amorphous In-Ga oxide (In:Ga = 1:5), Ga atom (bonded to 5 O; to 4 O without the defect; 3.85 Å from the defect) at an O vacancy (charge 0; the missing O was bonded to 3 Ga; nearest metals Ga at 1.4 Å, Ga at 1.8 Å, Ga at 2.2 Å, Ga at 3.4 Å and Ga at 3.4 Å) / HSE06 on r2SCAN geometries (remark: such values missed their lab check; a learned potential made the glass) / quadrupole coupling C_Q of ⁷¹Ga -23.2 MHz